Calculated properties

When the (101) surface of CdMnHf2O7 (space group Cmcm) is calculated with HSE06, as a correction to r²SCAN, the IP (HSE06) is 7.84 eV and the electron affinity (EA) from the HSE06 hybrid functional is 4.69 eV.